crystal	symmetry	experiment	theory	result
Cu<sub>4</sub>P<sub>3</sub>O<sub>12</sub>	#15	-	DFT-r2SCAN	magnetisation 0.16 T; spin polarisation at Fermi level -100 %
ScMnAl	Amm2	-	DFT-r2SCAN	magnetisation 0.32 T; spin polarisation at Fermi level 1 %
Nb2FeSi2	Immm	-	DFT-r2SCAN	magnetisation 0.30 T; spin polarisation at Fermi level -46 %
NiMn2O6	P-31m	-	r²SCAN+U	magnetisation 0.27 T; spin polarisation at Fermi level 100 %
Ce2USe3S3	P-62m	-	DFT-r2SCAN	magnetisation 0.12 T; spin polarisation at Fermi level 91 %
Ba2YRhO6	Fm-3m	-	DFT-r2SCAN	magnetisation 0.16 T; spin polarisation at Fermi level -100 %
cesium hexafluorouranate(V)	#148	-	r²SCAN+U	magnetisation 0.076 T
ZnPdNbTi	#99	-	DFT-r2SCAN	magnetisation 0.098 T; spin polarisation at Fermi level 29 %
MoCuTeO<sub>6</sub>	#113	-	r²SCAN+rVV10	magnetisation 0.10 T
ScZr4In5	P4/mmm	-	DFT-r2SCAN	magnetisation 0.028 T; spin polarisation at Fermi level 7 %
6H perovskite Os<sub>2</sub>Ba<sub>3</sub>NaO<sub>9</sub>	-	-	DFT-r2SCAN	magnetisation 0.16 T; spin polarisation at Fermi level 100 %
Mn<sub>4</sub>Cu<sub>3</sub>GdO<sub>12</sub>	#204	-	r²SCAN+U	magnetisation 0.18 T; spin polarisation at Fermi level 100 %
Mn<sub>6</sub>O<sub>5</sub>F<sub>7</sub>	#1	-	r²SCAN+U	magnetisation 1.43 T
triiron aluminide	#139	Fe3Al (Fm-3m): saturation magnetisation = 1.1 T (293 K)	DFT-r2SCAN	magnetisation 1.78 T; spin polarisation at Fermi level -34 %
NiPd3	Cmcm	-	DFT-r2SCAN	magnetisation 0.40 T; spin polarisation at Fermi level -80 %
Tl2BaMoBr8	P2/m	-	r²SCAN+U+rVV10	magnetisation 0.057 T; spin polarisation at Fermi level 90 %
PtCuLa<sub>4</sub>Ba<sub>2</sub>O<sub>10</sub>	#65	-	DFT-r2SCAN	magnetisation 0.042 T
ZrSc<sub>6</sub>Y	#187	-	DFT-r2SCAN	magnetisation 0.25 T; spin polarisation at Fermi level -26 %
K4U3O10	Cmmm	-	r²SCAN+U	magnetisation 0.041 T
PuNp<sub>2</sub>Li<sub>3</sub>Se<sub>6</sub>	#12	-	DFT-r2SCAN	magnetisation 0.51 T
ScZr3Co8	R3m	-	DFT-r2SCAN	magnetisation 0.54 T; spin polarisation at Fermi level 1 %
Sr8PN2	C2/m	-	r²SCAN+rVV10	magnetisation 0.022 T; spin polarisation at Fermi level 42 %
FeMn<sub>2</sub>Cr	#225	-	DFT-r2SCAN	magnetisation 0.93 T; spin polarisation at Fermi level 88 %
CuPd<sub>3</sub>Am<sub>4</sub>	#25	-	DFT-r2SCAN	magnetisation 1.74 T; spin polarisation at Fermi level 44 %